crystal & space group & case & functional & remark & result \\
\hline
formation of cyclo[CCCH2CH2CCCH2CH]* and H* from cyclo[CCCH2CH2CCHCH2CH]* on the Ru(0001) facet & - & - & harmonic transition-state theory on RPBE//rev-vdW-DF2 & - & decadic logarithm of the forward rate coefficient in s⁻¹ at 200 °C 10.8; decadic logarithm of the forward rate coefficient in s⁻¹ at 300 °C 11.2; decadic logarithm of the forward rate coefficient in s⁻¹ at 400 °C 11.5; common logarithm of the rate constant of the back reaction in s⁻¹ per site, at 300 °C and unit coverages 7.4 \\
C_Si near the interface of SiO2 with the polar (0001) and (000-1) faces of 4H-SiC & - & 5.8 Å into the 4H-SiC from interface 1, the Si face, (0001), of 4H-SiC against SiO2 & TASK & one site in one model; one charge is only metastable; the same calculation in HSE06 missed its lab check & E(+1/0) − EV in terms of the 4H-SiC valence band edge -0.38 eV \\
cubic scandia & No. 206 & scandium vacancy (VSc), in its lowest form at each charge & HSE & the supercell may bias an open shell's anisotropy; its two charges lie on unlike sites or axes; not checked against measurements & thermodynamic transition level ε(0/-3) relative to the valence band maximum at a hydrostatic volumetric strain of -1.5% 1.823 eV; thermodynamic transition level ε(0/-3) relative to the valence band maximum at a hydrostatic volumetric strain of +1.5% 1.751 eV; Ev-referenced 0/-3 charge-state transition energy at -2% biaxial strain in the (001) plane, most favourable orientation 1.805 eV; Ev-referenced 0/-3 charge-state transition energy at +2% biaxial strain in the (001) plane, most favourable orientation 1.675 eV; thermodynamic transition level (0/-3) relative to the valence band maximum, uniaxial stress along [110] giving -1% strain, energetically preferred orientation 1.803 eV; thermodynamic transition level (0/-3) relative to the valence band maximum, uniaxial stress along [110] giving +1% strain, energetically preferred orientation 1.766 eV \\
Si(OEt)4 adsorbed on TiN(111), with a full layer of O in the places of the next N, and H on one O in three & - & coverage 0.62 per nm², intact & r2SCAN+rVV10 & an idealized termination & adsorption-induced deformation energy of the surface 0.13 eV; adsorbate distortion energy 0.16 eV; adsorbate-surface interaction energy E_int at the adsorbed geometry -1.57 eV; E_ads,nl (nonlocal dispersion part of the adsorption energy) -0.74 eV \\
gaseous TiOCl⁻ & - & triplet, anion of: chlorooxotitanium & B2GP-PLYP-D3(BJ)//ωB97X-D3(BJ) & the singlet is spin-contaminated, so the true gap is probably about twice this & singlet–triplet splitting ΔEST (singlet minus triplet, no ZPE) 0.16 eV \\
indium gallium zinc oxide & No. 160 & beryllium replacing gallium (BeGa), ordered model, charge -1, no free-carrier scattering, 1e20 defects/cm³, averaged over directions & r2SCAN + T-matrix and Boltzmann transport & this method missed its lab check on dopants that give free carriers; the defect's scattering is probably a little low; the real, disordered material conducts heat much less well & κL (300 K, defect IFC perturbation only) 21.2 W m-1 K-1 \\
[RuO(O2)(OH)3]- (solvent: water) & - & trigonal bipyramidal, triplet, ligand bound by 1 O; ligand, in any protonation state: peroxide & ωB97M-V/SMD//B3LYP-D4 with no outer waters & a ligand is largely a radical, so the oxidation state is only formal & HOMO eigenvalue -8.829 eV; orbital energy of the possibly diffuse LUMO -0.733 eV; solvation free energy (continuum model) -247.4 kJ/mol; μ (center-of-mass origin) 2.78 D \\
α-cristobalite SiO2(101) functionalized with 4.9 NH2 groups per square nanometer & - & reaction N-H* + SiH3(NiPr2) → N-SiH3* + HNiPr2 (first ligand exchange), 1.63 nm² cell & r2SCAN+rVV10 & the surface is metastable, as it has a lower form & ZPE contribution to Ea (from the adsorbed state) -0.07 eV; zero-point energy correction to the transition-state energy relative to the separated reactants -0.07 eV; change in zero-point energy upon adsorption, before any reaction 0.01 eV; ZPE correction to the reaction energy from separated reactants to separated products 0.03 eV \\
Pmmn Cu3Al(100) with one adsorbed O atom per cell & - & 92 Å² surface cell, with the a axis shorter than b & LAK + Boltzmann transport & the same calculation in r2SCAN missed its lab check on pure metals & fraction of drift momentum lost in surface scattering, 1 - p (0 if specular) 0.438; Δρ·d per surface, thick-film limit, averaged over current directions 7.73 μΩ cm nm; thickness-normalized surface resistivity contribution, Δρ·t per surface, thick film, [001] current direction 6.96 μΩ cm nm; thickness-normalized surface resistivity contribution, Δρ·t per surface, thick film, [010] current direction 8.51 μΩ cm nm; cross section for diffuse scattering per defect 30.7 Å²; Δ(ρt) relative to the clean surface, per defect per nm² 5.43 μΩ cm nm \\
α-quartz GeO2 & P3121 & F migration by the interstitial mechanism, path: the lowest for long-range travel along one line, charge -1 & GGA-PBEsol & a rival form or path lies close; not checked against measurements & ΔP_min, lowest principal value of the transition-state elastic dipole tensor less the orientational average of the ground-state one (P > 0 for expansion) -3.3 eV; intermediate principal value of the saddle-point elastic dipole tensor relative to the orientation-averaged ground state (positive = expansive) -3.3 eV; maximum eigenvalue of the elastic dipole difference P_saddle − ⟨Pgs⟩, with ⟨ ⟩ the average over orientations (positive = expansive) 0.1 eV \\
amorphous indium-zinc oxide (1:3 In:Zn) & - & O atom (neighbours Zn at 2.01 Å (which has 3 O), Zn at 2.07 Å (4 O), Zn at 2.15 Å (4 O), In at 2.16 Å (5 O); 1.75 Å from the defect) at an O vacancy holding one H (charge +1; as H on metal; the missing O was bonded to 1 In and 3 Zn; nearest metals Zn at 1.7 Å, In at 2.1 Å, Zn at 2.2 Å, Zn at 2.5 Å and Zn at 3.1 Å) & r²SCAN & such values missed their lab check; a learned potential made the glass & electric quadrupole coupling constant C_Q of the O-17 nucleus 3.09 MHz; η (EFG) 0.65 \\
H-passivated 4H-SiC(0001) with one H atom per top-layer Si & - & Mo(CO)6 adsorbed, 0.98 nm² cell & HSE06-D3(BJ)//r2SCAN+rVV10 & not checked against measurements; on the hexagonally stacked one of this polytype's two terraces & adsorption energy for molecular (undissociated) adsorption, negative if favorable -0.43 eV \\
thermal Ir ALD on Ir(111) (Ir(Me-amd)(CO)2 + O3) & - & doses: 10 Pa for 2 s then 100 Pa for 10 s, with 5 s purges, Me-amd: N,N'-dimethylacetamidinate & a mean-field microkinetic model on optB88-vdW//rev-vdW-DF2 (worse than guessing on published processes) & this model missed its lab check; the model has no sink for the precursor's carbon, so any that stays limits growth; saturation is unsure, as dense layers rebuild the surface; unlimited, CVD-like growth from an endless supply of gas, with solid C favoured; the outcome rests on a by-product's vapour pressure, which is very unsure & net Ir deposition per ALD cycle at 400 °C 410 atoms/nm² \\
Ge(100)-(2×1) with one OH and one H coadsorbed on each dimer in a non-alternating arrangement along the row & - & C atom (in C9H24HfN3; bonded to 3 H and C; one of 3 alike) of the adsorbed product of the step O-H* + Hf(NEtMe)4 → O-Hf(NEtMe)3* + HNEtMe, coverage 0.78 per nm² & PBEsol ΔSCF on r2SCAN+rVV10 geometries & not checked against measurements; the product may have lower forms & C 1s CLS (ref.: C bonded to 3 H and 1 C in gaseous Hf(NMeEt)4) -0.48 eV \\
diamond cubic silicon & - & aluminum on a lattice site neighboring a monovacancy (AlSi–VSi), net spin 1 μB at charge 0 and 2 μB at charge -1 & HISS & the spin is unsure; this method missed its lab check & ε(0/-1) − Ev 0.65 eV; Ec − ε(0/-1) 0.77 eV \\
zirconium disilicide & No. 63 & randomly located zirconium vacancy defects (V_Zr), 2.9 per 100 lattice sites, or 9% of the Zr sites & GGA-PBEsol & - & electronic density of states at the Fermi energy, N(EF) 0.23 states/(eV atom) \\